Crystal & Space group & Method & Remark & Formation energy [eV/atom] \\
\hline
Ca2HgO3 & R-3m & HSE06 & - & -2.18 \\
Cu$_{2}$CdSiSTe$_{3}$ & No. 8 & LDA & - & -0.23 \\
CsK2Au3Bi2 & R-3m & HSE06 & - & -0.43 \\
V$_{2}$CP$_{2}$ & No. 12 & HSE06+D3(BJ) & - & -0.63 \\
Hf$_{3}$Mo$_{2}$WN$_{6}$ & No. 155 & r2SCAN+SOC & - & -0.97 \\
ordered Cs$_{0.5}$K$_{0.5}$CdCl$_{2}$Br & No. 139 & rev-vdW-DF2 & - & -1.58 \\
Sr$_{2}$ZrPbO$_{6}$ & No. 14 & SevenNet-0 (machine-learned potential) & - & -2.51 \\
La$_{3}$Al & No. 139 & GGA-PBEsol & - & -0.19 \\
SnPb$_{3}$Se$_{2}$Te$_{2}$ & No. 42 & r²SCAN & - & -0.50 \\
Sc$_{3}$Pt$_{2}$Zn & No. 123 & HSE06 & - & -1.09 \\
ZrIn$_{2}$Zn & No. 139 & TPSS & - & -0.19 \\
NaFe2IO6 & R3 & HSE06 & - & -1.19 \\
LiZnSn & F-43m & GGA-PBEsol & - & -0.01 \\
Y$_{4}$Te$_{3}$Se$_{4}$ & No. 12 & MACE-MPA-0 (machine-learned potential) & - & -1.58 \\
ZrNbZn & No. 107 & PET-MAD-S 1.6 (machine-learned potential) & - & -0.07 \\
Ti3Co2PtGe3 & R32 & GGA-PBEsol & - & -0.67 \\
ordered CuAlSe$_{0.5}$S$_{0.5}$Te & No. 5 & PET-OMat-S (machine-learned potential) & - & -0.49 \\
Ba$_{2}$TlTaO$_{6}$ & No. 225 & HSE06 & - & -2.48 \\
Mg$_{2}$RuGa & No. 194 & MACE-MPA-0 (machine-learned potential) & - & -0.22 \\
HgHfCl$_{6}$ & No. 148 & LDA & doubtful: it includes the strain energy of another functional's geometry & -1.54 \\
Hf$_{2}$Sn$_{2}$PtS$_{10}$ & No. 164 & LAK & doubtful: it includes the strain energy of another functional's geometry & -1.04 \\
Cd2Be3S3Se2 & R3m & PET-MAD-S 1.6 (machine-learned potential) & - & -0.82 \\
Li$_{3}$Ag$_{2}$AuAt$_{6}$ & No. 157 & HSE06 & - & -0.93 \\
ordered Zr$_{0.5}$Ti$_{0.5}$AgSi$_{2}$ & No. 99 & r2SCAN+SOC & - & -0.27 \\